Computed values

r2SCAN+rVV10 with HSE06 band edges gives F-43m AlP(110) on Pm-3m CsPbF3(110) a valence offset (film less substrate) of 0.68 eV.

HSE06 + spin-orbit coupling gives the Zn$_{0.3125}$Cd$_{0.6875}$S$_{0.4375}$Te$_{0.5625}$/zinc telluride heterojunction, strained to ZnTe (001) an electron barrier from the first layer into the second of 0.909 eV, a hole barrier from the first layer into the second of -0.327 eV, a calculated first layer's gap of 1.407 eV and a calculated second layer's gap of 1.989 eV.

r2SCAN+rVV10 predicts that the rhombohedral sodium yttrium sulfide (10$\bar{1}$4)/cubic lithium bromide (100) interface has a work of separation of 0.74 J/m², a shortest distance across of 2.51 Å and an interface dipole of -0.55 eV.

DFT (r2SCAN) gives amorphous Ga0.7Zr0.3O1.41N0.16 on GaN (remark: a learned potential made the glass) an insulator density of 5.002 g/cm³ and an insulator's optical permittivity of 3.871.

r2SCAN+rVV10 gives monolayer arsenene on Pt(111) a unrelaxed work of separation of 1.872 J/m², a spacing of 2.236 Å, a work function of the contact of 5.901 eV and a change of vacuum level on adding the sheet of -1.213 eV.

r2SCAN+rVV10 predicts that I4/mmm CaO2(001) on Pnma Cd2GeAs4(001) has a work of separation of 0.82 J/m², a shortest distance across of 1.70 Å and an interface dipole of -0.18 eV.

r2SCAN+rVV10 with HSE06 band edges gives the orthorhombic germanium monosulfide (100)/chalcopyrite CuBS$_{2}$(110) heterointerface a valence offset (film less substrate) of 0.97 eV and a conduction offset (film less substrate) of -0.08 eV.

HSE06 + spin-orbit coupling gives the Al$_{0.5625}$Ga$_{0.4375}$As$_{0.9375}$Sb$_{0.0625}$/gallium arsenide heterojunction, strained to In$_{0.875}$Al$_{0.125}$P (001) an electron barrier from the first layer into the second of -0.490 eV, a hole barrier from the first layer into the second of -0.257 eV, a calculated first layer's gap of 1.579 eV and a calculated second layer's gap of 0.831 eV.

hybrid DFT (HSE06) gives the tetragonal AlInP$_{2}$(100) [zincblende (110)]/tetragonal copper indium sulfide (110) heterointerface (remark: not checked against measurements) a valence offset (film less substrate) of 0.11 eV and a conduction offset (film less substrate) of 1.10 eV.

r2SCAN+rVV10 with HSE06 band edges predicts that the trigonal beryllium fluoride (10$\bar{1}$0)/hexagonal potassium antimonide (0001) heterointerface has a valence offset (film less substrate) of -7.23 eV and a conduction offset (film less substrate) of 2.97 eV.

r2SCAN+rVV10 predicts that the cubic cadmium sulfide (110)/tetragonal silver indium selenide (110) interface has a work of separation of 0.98 J/m², a shortest distance across of 2.48 Å and an interface dipole of -0.21 eV.

r2SCAN with HSE06 band edges gives Ag3Os on amorphous HfO2 (remark: a learned potential made the glass; doubtful) a hole barrier of 3.82 eV.